First-principles data

Task: estimate the HSE06 result for cubic Ge4 N8 Si1 Sn1 (F-43m, #216).
Answer: calculated maximum gap around the Fermi energy 3.305 eV and calculated E_LUMO − E_HOMO 3.305 eV

Q: What does rev-vdW-DF2 give for a substitutional Zr impurity at the Nb site in tetragonal Ge1 Nb2 (I4/mcm, #140) (1 in 16) (remark: doubtful: it includes the strain energy of another functional's geometry)?
A: The substitutional energy is -0.6 eV.

Q: What does PBEsol give for a substitutional Ba impurity at the Ca site in orthorhombic Ca2 Cu3 O5 (Cmmm, #65) (1 in 8)?
A: The substitutional energy is 1.0 eV.

Task: estimate the SG4 result for orthorhombic Al2 Ti1 (0 1 0) (Pmmn, #59) (3.7 Å film).
Answer: near-Fermi-level density of states (DOS, window half-width ≈ 0.2 eV) 1.217 states/eV per atom

Task: estimate the HSE06 result for a substitutional Ga impurity at the Al site in orthorhombic Al1 B1 In2 P4 (Amm2, #38) (1 in 4) (remark: doubtful: it includes the strain energy of another functional's geometry).
Answer: substitutional energy 0.5 eV

Task: estimate the SOGGA result for Mo substituting for Nb in NbPdCu4 (F-43m) (1 in 4).
Answer: near-Fermi-level density of states (DOS, window half-width ≈ 0.4 eV) 0.597 states/eV per atom

Q: What does PBEsol give for orthorhombic As1 Cu1 In4 Li1 P1 S4 (Pmn2_1, #31)?
A: The energy relative to the composition-weighted average of LiCuIn4As2S4 and LiCuIn4P2S4 in their Pmn21 forms is 1.911 meV/atom.

Q: What does HSE06 give for monoclinic Cs3 K1 Ni1 O4 (Cm, #8)?
A: The total magnetic moment per atom is 0.2 μB/atom.

Q: What does r2SCAN+SOC give for the (110) surface of MgZr3Ti2 (P4/mmm) (4.3 Å film)?
A: The electron work function is 3.7 eV.

Task: estimate the LDA result for a substitutional N impurity at the O site (site 1 of 4) in trigonal Al1 Cu4 Ga3 O8 (P-3m1, #164) (12.5% N) (remark: doubtful: the moment doesn't fit the electron count, so bands are partly filled on this k-mesh).
Answer: net spin magnetic moment per cell 0.577 μ_B and max. atomic spin moment ms 0.266 μ_B

Task: estimate the r2SCAN result for the (110) surface of Sc2FePt (P4/mmm) (6.7 Å film).
Answer: near-Fermi-level density of states (DOS, window half-width ≈ 0.2 eV) 0.798 states/eV per atom, spin polarisation of the electronic states near the Fermi level -16.86 % and max. atomic spin moment ms 2.680 μ_B

Q: What does r2SCAN give for a neutral Mg vacancy (site 2 of 3) in Ba2Mg4GaSn3 (P-4m2) (30-atom cell)?
A: The near-Fermi-level density of states (DOS, window half-width ≈ 0.4 eV) is 0.437 states/eV per atom.

Q: What does LDA give for the (100) surface of Li2CN2 (I4/mmm) (3.7 Å film)?
A: The conduction band minimum below the vacuum level is 1.6 eV.

Q: What does r2SCAN+D3(BJ) give for orthorhombic Ag2 Cu1 Sn2 (Fmmm, #69)?
A: The cell volume per atom is 20 A^3/atom.

Task: estimate the r2SCAN+rVV10 result for the (10-10) surface of Zr3FeAl3Si2 (P-62m) (11.4 Å film).
Answer: calculated band-gap energy 0.0 eV

Q: What does SevenNet-0 (machine-learned potential) give for tetragonal Ca1 Ge2 Pd1 Pt1 (1 0 0) (I-4m2, #119) (8.6 Å film)?
A: The specific surface energy is 0.6 J m-2.

Task: estimate the HSE06 result for a substitutional Pb impurity at the Sn site (next to 6 Sn) in trigonal Ba3 Bi1 Sn8 (P3m1, #156) (12.5% Pb).
Answer: near-Fermi-level density of states (DOS, window half-width ≈ 0.4 eV) 0.432 states/eV per atom

Task: estimate the PBEsol result for a (100) film of Mg3Hf2TiN6 (about 13 Å thick (on the ordered crystal's own axes)).
Answer: calculated band-gap energy 0.9 eV

Task: estimate the PBEsol result for neutral Cr on the Ti site in rhombohedral Cr1 Cu2 S8 Ti3 (R-3m, #166) (28-atom cell) (remark: not the ground state; doubtful).
Answer: spin polarisation of the electronic states near the Fermi level 1.89 % and net spin magnetic moment per cell 8.389 μ_B

Q: What does OFR2 give for tetragonal Cu1 Ta1 Ti1 (P4/nmm, #129) (remark: doubtful: it includes the strain energy of another functional's geometry)?
A: The enthalpy of formation is -0.1 eV atom⁻¹.

Q: What does r2SCAN+rVV10 give for monoclinic Ni3 O6 Tl1 (0 1 0) (C2/m, #12) (8.4 Å film)?
A: The total magnetic moment per atom is 0.1 μB/atom.

Q: What does r2SCAN give for Rh3Cu2Ag2 (Cmcm)?
A: The Ag–neighbour distance averaged over the 12 closest atoms is 2.741 Å.

Q: What does LDA give for double perovskite strontium yttrium tantalate (0 1 0) (11.7 Å film)?
A: The E_vac − E_VBM is 5.6 eV.

Task: estimate the PET-OMat-S (machine-learned potential) result for a (0 0 1) slab of cubic lutetium dodecaboride (LuB12) (Fm-3m, #225) (11.1 Å film).
Answer: specific surface energy 3.4 J m-2